Relaxed structures from a DFT study of Cd on Ga's site at the Ga core of the 90° Shockley partial in GaAs (F-43m)

They can include metastable forms and reference structures, such as a clean host or a free molecule. Learned potentials proposed many of the starting structures, and made any amorphous part.

The defect in the dipole's cell (As288CdGa287, charge +3), relaxed in r2SCAN:
576
Lattice="19.6274 -19.6999 0.0151 21.968 19.6999 -0.0305 0 0 16.0337" pbc="T T T"
As 15.681 -13.539 0.012
As 22.623 -13.533 0.007
Ga 17.999 -12.713 0.012
As 10.979 -10.27 0.02
As 17.967 -10.253 0.011
As 24.878 -10.231 0.006
Ga 13.308 -9.431 0.009
Ga 20.285 -9.435 0.008
Ga 27.177 -9.422 0.002
As 20.321 -6.976 0.008
As 27.199 -6.979 0.007
Ga 8.597 -6.153 0.009
Ga 15.694 -6.164 0.01
Ga 22.637 -6.151 0.006
Ga 29.504 -6.191 0.022
As 15.817 -3.699 0.015
As 22.759 -3.691 0.002
As 29.563 -3.737 0.013
Ga 18.182 -2.877 0.008
Ga 25.079 -2.859 -0.004
As 3.428 -0.436 0.016
As 18.5 -0.427 0.026
Ga 20.841 0.425 0.002
Ga 14.368 0.671 0.019
As 35.45 2.82 0.002
As 21.133 2.871 0
Ga 23.472 3.709 -0.004
Ga 37.759 3.705 -0.013
Ga 16.634 3.753 -0.008
As 30.601 6.094 0.029
As 16.693 6.187 0.004
As 23.579 6.161 -0.002
Ga 32.939 6.94 -0.002
Ga 19.002 6.986 -0.004
Ga 25.912 6.968 0.001
As 12.138 9.433 -0.009
As 19.018 9.432 0.002
As 25.946 9.428 -0.003
Ga 14.436 10.222 0.027
Ga 28.272 10.241 0.008
Ga 21.319 10.257 -0.008
As 21.279 12.712 -0.012
As 28.247 12.707 -0.012
Ga 16.694 13.469 -0.01
Ga 23.582 13.53 -0.017
As 23.473 15.987 -0.028
Ga 18.855 16.798 -0.023
Ga 30.588 3.61 0.084
As 14.407 12.656 0.07
Ga 31.875 -3.013 0.215
As 32.436 -0.625 0.723
As 34.729 -0.619 1.738
Cd 11.066 0.66 1.708
As 12.172 -3.57 1.903
As 28.789 -0.475 1.947
Ga 24.324 0.429 1.933
As 10.944 3.175 1.933
Ga 6.498 3.761 1.931
As 16.989 -16.821 2.009
Ga 19.289 -15.985 2.01
As 19.171 -13.535 2.011
As 26.049 -13.503 1.993
Ga 14.47 -12.758 2.017
Ga 21.471 -12.71 2.008
As 14.465 -10.275 2.014
As 21.438 -10.258 2.009
As 28.305 -10.244 2.004
Ga 30.615 -9.493 2.006
Ga 9.813 -9.426 2.028
Ga 16.797 -9.445 2.017
Ga 23.737 -9.428 2.01
As 30.606 -7.07 2.011
As 16.836 -6.974 2.024
As 23.767 -6.978 2.007
As 9.818 -6.933 2.013
Ga 19.173 -6.161 2.013
Ga 26.07 -6.165 2.005
Ga 12.154 -6.074 1.973
As 5.014 -3.703 2.016
As 19.298 -3.698 2.019
As 26.163 -3.712 1.999
Ga 35.109 -3.037 2.007
Ga 7.341 -2.888 2.034
Ga 14.602 -2.875 1.977
Ga 21.639 -2.862 2.003
Ga 28.469 -2.929 2.013
As 6.981 -0.417 1.976
As 21.963 -0.414 1.987
Ga 4.574 0.429 1.985
Ga 17.389 0.429 2.022
Ga 39.282 0.428 1.967
As 4.248 2.878 1.988
As 17.677 2.872 2.006
As 24.631 2.872 1.987
Ga 34.157 3.564 2.006
Ga 20.008 3.7 2
Ga 27.009 3.665 1.996
Ga 13.223 3.869 2.031
As 27.085 6.131 1.999
As 34.102 6.063 1.994
As 20.116 6.151 2.003
As 13.283 6.276 2.004
Ga 29.435 6.926 2.04
Ga 8.7 7.029 1.969
Ga 15.588 7.014 2.017
Ga 22.431 6.982 2.001
As 15.588 9.44 2.028
As 22.467 9.438 2
As 29.458 9.412 2.013
Ga 17.881 10.251 2.009
Ga 24.783 10.255 1.998
As 17.838 12.694 2.006
As 24.754 12.716 1.991
Ga 20.123 13.525 1.995
Ga 27.072 13.533 1.994
As 20.013 15.977 1.981
Ga 22.292 16.813 1.975
As 21.977 19.271 1.976
Ga 32.892 -6.295 2.117
As 14.98 -0.415 2.069
As 31.71 2.767 2.136
As 32.856 -3.867 2.24
Ga 31.035 0.394 2.451
As 38.085 -0.433 3.908
Ga 27.644 0.405 3.9
Ga 35.697 0.412 3.875
As 20.45 -16.825 4.011
Ga 22.732 -15.985 4.011
As 15.678 -13.55 4.014
As 22.619 -13.54 4.013
Ga 17.997 -12.723 4.013
Ga 24.903 -12.711 4.008
As 10.979 -10.282 4.027
As 17.97 -10.264 4.014
As 24.865 -10.269 4.01
Ga 27.155 -9.46 4.007
Ga 13.301 -9.413 4.009
Ga 20.286 -9.443 4.012
As 20.325 -6.986 4.01
As 27.155 -7.032 4.009
As 13.316 -6.92 3.996
Ga 29.466 -6.326 4.014
Ga 22.637 -6.154 4.008
Ga 8.653 -6.086 4.025
Ga 15.669 -6.124 4.02
As 29.459 -3.914 4.001
As 36.242 -3.767 4.03
As 22.756 -3.7 4.002
As 8.662 -3.576 4.022
As 15.751 -3.645 4.023
Ga 3.794 -2.895 4.012
Ga 11.107 -2.863 4.015
Ga 18.14 -2.861 4.009
Ga 25.071 -2.873 3.997
As 3.481 -0.432 3.994
As 11.514 -0.424 4.001
As 18.448 -0.41 4.047
As 25.342 -0.422 3.97
Ga 1.143 0.423 3.986
Ga 20.831 0.425 3.999
Ga 7.567 0.65 4.032
As 28.147 2.825 4.023
As 14.262 2.902 4.003
As 21.135 2.87 3.999
As 35.421 2.852 3.993
As 7.604 3.039 4.002
Ga 16.585 3.701 4.02
Ga 23.478 3.7 3.991
Ga 37.757 3.693 3.975
Ga 9.891 3.866 3.972
As 16.677 6.151 4.019
As 23.587 6.159 3.999
As 9.827 6.28 4.004
Ga 32.94 6.925 4.008
Ga 12.135 7.039 4.012
Ga 18.985 6.968 4.01
Ga 25.921 6.973 4
As 19.013 9.417 4.009
As 25.961 9.441 3.999
As 12.128 9.46 4.015
Ga 14.442 10.207 4.042
Ga 21.313 10.25 4.005
Ga 28.292 10.265 4.01
As 21.276 12.705 3.999
As 28.288 12.749 3.997
Ga 16.693 13.485 4.019
Ga 23.578 13.525 3.994
As 23.465 15.982 3.982
Ga 18.858 16.816 3.977
Ga 13.898 0.464 4.099
Ga 30.571 3.602 4.132
As 30.595 6.086 4.072
As 14.424 12.631 4.081
Ga 31.669 -3.041 4.244
As 31.152 -0.638 4.771
As 28.849 -0.622 5.759
As 34.783 -0.482 5.923
Ga 39.258 0.419 5.919
As 21.991 19.281 5.95
As 16.967 -16.828 6.011
Ga 19.275 -15.996 6.013
As 19.161 -13.543 6.019
As 26.044 -13.485 6.03
Ga 14.509 -12.716 6.019
Ga 21.463 -12.72 6.019
As 21.429 -10.267 6.017
As 14.484 -10.248 6.009
As 28.302 -10.221 6.021
Ga 30.61 -9.464 6.038
Ga 9.813 -9.432 6.033
Ga 16.812 -9.432 6.013
Ga 23.728 -9.439 6.012
As 16.849 -6.969 6.006
As 23.753 -6.991 6.013
As 30.604 -7.04 6.042
As 9.821 -6.941 6.033
Ga 19.182 -6.156 6.009
Ga 26.055 -6.193 6.013
Ga 12.171 -6.123 6.036
As 26.123 -3.75 6.01
As 5.006 -3.71 6.015
As 19.304 -3.698 5.999
Ga 28.424 -3.024 5.986
Ga 7.327 -2.895 6.005
Ga 21.643 -2.864 6.002
Ga 35.084 -2.943 6.017
As 21.957 -0.416 5.994
Ga 4.532 0.433 6.01
Ga 24.287 0.44 5.984
Ga 10.86 0.664 5.993
As 4.24 2.884 6.007
As 17.692 2.868 6.019
As 24.61 2.881 6.003
As 10.963 3.052 6.009
Ga 20.017 3.695 6.006
Ga 26.972 3.691 5.998
Ga 34.238 3.681 6.036
Ga 6.483 3.783 6.05
Ga 13.284 3.806 6.031
As 27.072 6.15 6.012
As 34.156 6.141 6.011
As 13.266 6.227 6.012
As 20.123 6.151 6.011
Ga 15.575 6.993 6.029
Ga 22.438 6.977 6.005
Ga 29.417 6.953 6.048
Ga 8.692 7.056 6.011
As 15.582 9.424 6.044
As 22.471 9.434 6.007
As 29.451 9.428 6.023
Ga 17.88 10.234 6.014
Ga 24.787 10.249 6.005
As 17.846 12.675 6.01
As 24.754 12.711 5.998
Ga 20.125 13.532 6.001
Ga 27.07 13.525 5.999
As 20.015 15.988 5.986
Ga 22.297 16.822 5.985
Ga 32.902 -6.281 6.095
As 12.228 -3.637 6.052
Ga 14.624 -2.799 6.059
As 6.899 -0.425 6.062
Ga 17.302 0.429 6.064
As 32.87 -3.851 6.173
As 14.891 -0.334 6.179
As 31.91 2.819 6.15
Ga 32.555 0.44 6.458
As 25.495 -0.417 7.926
Ga 27.894 0.418 7.891
Ga 35.939 0.388 7.877
As 20.436 -16.827 8.018
Ga 22.716 -15.988 8.029
As 15.682 -13.541 8.026
As 22.619 -13.534 8.023
Ga 18 -12.715 8.025
Ga 24.892 -12.666 8.025
As 10.981 -10.274 8.041
As 17.969 -10.255 8.021
As 24.874 -10.226 8.02
Ga 13.316 -9.451 8.024
Ga 20.285 -9.435 8.021
Ga 27.17 -9.406 8.021
As 13.36 -6.979 8.011
As 20.321 -6.976 8.017
As 27.195 -6.967 8.023
Ga 8.593 -6.162 8.038
Ga 15.702 -6.157 8.015
Ga 22.637 -6.15 8.017
Ga 29.503 -6.188 8.038
As 36.235 -3.79 8.004
As 8.507 -3.696 8.043
As 15.829 -3.694 8.005
As 22.757 -3.69 8.009
As 29.562 -3.734 8.03
Ga 3.819 -2.878 8.03
Ga 10.839 -2.886 7.971
Ga 18.19 -2.872 8.01
Ga 25.077 -2.857 8.006
As 10.151 -0.468 7.958
As 3.504 -0.417 8.049
As 18.528 -0.426 7.994
As 38.24 -0.438 7.958
Ga 1.136 0.42 8.005
Ga 20.853 0.427 7.987
As 35.451 2.82 8.018
As 7.635 2.935 8.025
As 21.142 2.872 8.01
As 28.181 2.854 7.98
As 14.379 3.017 8.038
Ga 23.476 3.709 8.008
Ga 37.762 3.704 8.001
Ga 9.87 3.847 8.039
Ga 16.663 3.772 8.028
As 30.6 6.093 8.047
As 16.719 6.202 8.03
As 23.582 6.162 8.014
As 9.839 6.262 8.002
Ga 32.938 6.937 8.017
Ga 12.142 7.023 8.02
Ga 19.016 7.003 8.018
Ga 25.913 6.969 8.018
As 12.135 9.442 8.015
As 19.03 9.446 8.021
As 25.946 9.429 8.015
Ga 14.437 10.225 8.05
Ga 28.272 10.239 8.027
Ga 21.328 10.269 8.011
As 21.287 12.723 8.006
As 28.244 12.707 8.013
Ga 16.695 13.472 8.008
Ga 23.59 13.54 8.004
As 23.484 15.998 7.991
Ga 18.857 16.799 7.993
Ga 7.888 0.489 8.111
Ga 30.586 3.609 8.1
As 14.408 12.659 8.088
Ga 31.875 -3.011 8.232
Ga 13.876 0.639 8.281
As 32.434 -0.624 8.741
Ga 11.682 0.636 9.462
As 34.73 -0.617 9.753
As 12.261 -3.61 9.909
Ga 24.333 0.43 9.941
As 16.99 -16.82 10.025
Ga 19.289 -15.985 10.029
As 19.17 -13.534 10.027
As 26.038 -13.482 10.014
Ga 14.473 -12.764 10.034
Ga 21.469 -12.709 10.028
As 14.471 -10.285 10.031
As 21.435 -10.256 10.024
As 28.298 -10.222 10.018
Ga 30.611 -9.482 10.027
Ga 9.817 -9.418 10.048
Ga 16.802 -9.449 10.029
Ga 23.733 -9.424 10.026
As 30.605 -7.062 10.029
As 16.844 -6.979 10.028
As 23.762 -6.973 10.023
As 9.831 -6.923 10.036
Ga 19.179 -6.161 10.025
Ga 26.064 -6.155 10.021
Ga 12.183 -6.098 9.979
As 5.027 -3.682 10.043
As 19.307 -3.699 10.023
As 26.157 -3.703 10.014
Ga 35.11 -3.034 10.024
Ga 21.646 -2.86 10.014
Ga 28.465 -2.927 10.029
Ga 14.694 -2.824 9.991
As 28.782 -0.472 9.963
As 15.228 -0.407 10.031
As 21.98 -0.412 9.981
Ga 17.517 0.423 10.022
Ga 39.296 0.43 9.975
As 4.229 2.877 10.015
As 17.732 2.876 10.023
As 24.635 2.874 10.002
As 10.984 2.957 9.98
Ga 34.158 3.562 10.023
Ga 20.036 3.708 10.02
Ga 27.01 3.667 10.013
Ga 6.464 3.785 10.002
Ga 13.223 3.859 10
As 27.087 6.134 10.016
As 34.102 6.06 10.011
As 20.134 6.16 10.021
As 13.279 6.267 10.033
Ga 15.587 7.008 10.032
Ga 22.444 6.991 10.019
Ga 8.685 7.058 9.991
As 15.588 9.437 10.047
As 22.476 9.446 10.018
As 29.462 9.417 10.031
Ga 17.88 10.252 10.026
Ga 24.79 10.265 10.018
As 17.839 12.696 10.023
As 24.763 12.727 10.011
Ga 20.125 13.528 10.012
Ga 27.08 13.553 10.019
As 20.016 15.981 9.997
Ga 22.295 16.817 9.993
As 21.997 19.277 9.98
Ga 32.892 -6.291 10.135
Ga 7.34 -2.812 10.078
Ga 4.628 0.432 10.073
Ga 29.437 6.93 10.057
As 7 -0.35 10.198
As 31.708 2.766 10.153
As 32.856 -3.864 10.258
Ga 31.03 0.395 10.468
As 11.835 -0.39 11.706
Ga 11.191 -2.782 11.949
As 38.089 -0.431 11.916
Ga 27.639 0.406 11.92
Ga 35.701 0.412 11.888
As 20.441 -16.824 12.034
Ga 22.723 -15.985 12.038
As 15.678 -13.55 12.035
As 22.614 -13.538 12.032
Ga 17.998 -12.722 12.031
Ga 24.896 -12.702 12.032
As 10.983 -10.282 12.044
As 17.97 -10.262 12.032
As 24.859 -10.261 12.029
Ga 13.307 -9.421 12.026
Ga 20.286 -9.44 12.03
Ga 27.146 -9.444 12.021
As 20.323 -6.982 12.029
As 27.15 -7.019 12.025
As 13.332 -6.934 12.009
Ga 29.464 -6.321 12.032
Ga 22.636 -6.151 12.027
Ga 15.686 -6.142 12.029
Ga 8.674 -6.027 12.04
As 29.457 -3.909 12.018
As 36.243 -3.765 12.046
As 15.793 -3.671 12.029
As 22.753 -3.695 12.022
As 8.706 -3.509 12.039
Ga 3.786 -2.883 12.033
Ga 18.176 -2.867 12.028
Ga 25.068 -2.869 12.018
As 3.46 -0.424 12.034
As 18.568 -0.424 12.042
As 25.335 -0.417 11.992
Ga 1.136 0.424 12.009
Ga 14.11 0.432 12.008
Ga 20.907 0.426 12.02
As 28.146 2.826 12.041
As 14.307 2.891 11.973
As 21.159 2.876 12.02
As 35.421 2.852 12.01
As 7.57 3.011 12.005
Ga 16.604 3.708 12.012
Ga 23.494 3.707 12.013
Ga 37.759 3.693 11.993
Ga 9.834 3.859 11.973
As 16.69 6.155 12.03
As 23.598 6.166 12.017
As 9.839 6.277 11.975
Ga 32.941 6.925 12.024
Ga 18.993 6.974 12.022
Ga 25.93 6.983 12.018
Ga 12.132 7.051 12.024
As 19.017 9.421 12.024
As 12.129 9.469 12.032
As 25.971 9.452 12.017
Ga 21.315 10.254 12.021
Ga 28.302 10.285 12.026
As 21.277 12.707 12.015
As 28.309 12.773 12.014
Ga 16.694 13.487 12.035
Ga 23.577 13.528 12.011
As 23.462 15.983 12
Ga 18.858 16.818 11.993
Ga 30.57 3.602 12.149
As 30.596 6.087 12.089
Ga 14.443 10.211 12.057
As 14.426 12.635 12.097
Ga 8.078 0.622 12.245
Ga 31.668 -3.038 12.26
As 31.15 -0.636 12.788
Ga 10.328 0.657 13.257
As 28.846 -0.621 13.778
As 34.785 -0.481 13.938
Ga 39.246 0.418 13.936
As 10.918 2.961 13.939
Ga 13.193 3.757 13.931
As 16.963 -16.828 14.032
Ga 19.27 -15.994 14.034
As 19.16 -13.541 14.039
As 26.044 -13.488 14.044
Ga 14.509 -12.713 14.04
Ga 21.462 -12.717 14.037
As 21.428 -10.264 14.038
As 14.483 -10.243 14.034
As 28.301 -10.216 14.021
Ga 9.816 -9.421 14.045
Ga 16.813 -9.433 14.035
Ga 23.727 -9.437 14.033
As 16.849 -6.97 14.032
As 23.751 -6.989 14.034
As 9.829 -6.926 14.04
Ga 19.183 -6.158 14.034
Ga 26.054 -6.193 14.035
Ga 12.178 -6.101 14.027
As 5.009 -3.709 14.022
As 19.309 -3.699 14.033
As 26.122 -3.749 14.031
As 12.237 -3.613 14.027
Ga 28.423 -3.023 14.005
Ga 21.648 -2.862 14.03
Ga 35.084 -2.942 14.033
Ga 7.313 -2.83 14.015
As 21.968 -0.414 14.043
Ga 17.458 0.429 14.039
Ga 24.296 0.441 14.02
As 4.24 2.885 14.026
As 17.702 2.876 14.025
As 24.615 2.883 14.028
Ga 20.028 3.702 14.023
Ga 26.976 3.694 14.019
Ga 6.493 3.776 14.028
As 34.157 6.142 14.027
As 13.255 6.192 14.009
As 20.127 6.154 14.026
As 27.075 6.153 14.03
Ga 15.558 6.978 14.029
Ga 22.442 6.98 14.021
Ga 8.689 7.061 13.98
As 22.472 9.435 14.022
As 29.456 9.435 14.037
Ga 17.874 10.227 14.028
Ga 24.788 10.251 14.02
As 17.842 12.669 14.026
As 24.755 12.711 14.013
Ga 20.12 13.527 14.017
Ga 27.07 13.532 14.009
As 20.009 15.983 14.003
Ga 22.289 16.819 14
As 21.97 19.278 13.964
Ga 30.609 -9.461 14.052
As 30.604 -7.038 14.058
Ga 32.901 -6.28 14.11
Ga 14.649 -2.881 14.062
As 6.806 -0.406 14.068
As 15.084 -0.426 14.056
Ga 4.511 0.431 14.057
Ga 34.239 3.681 14.053
Ga 29.421 6.958 14.065
As 15.576 9.413 14.057
As 32.87 -3.85 14.188
As 31.911 2.819 14.167
Ga 32.557 0.44 14.473
As 10.423 -0.41 15.534
Ga 10.823 -2.813 15.919
Ga 27.897 0.418 15.914
Ga 35.937 0.387 15.896
Ga 9.844 3.875 15.93
As 20.436 -16.824 16.038
Ga 22.72 -15.985 16.033
Ga 24.901 -12.671 16.035
As 13.342 -6.949 16.031
As 36.233 -3.792 16.021
As 8.514 -3.689 16.027
Ga 3.808 -2.89 16.032
As 25.499 -0.419 15.957
As 38.235 -0.439 15.978
Ga 1.088 0.418 16.029
Ga 8.068 0.423 15.967
As 7.652 2.885 15.998
As 28.184 2.854 15.999
As 14.279 3.05 16.015
As 9.83 6.283 15.976
Ga 12.14 7.011 16.012
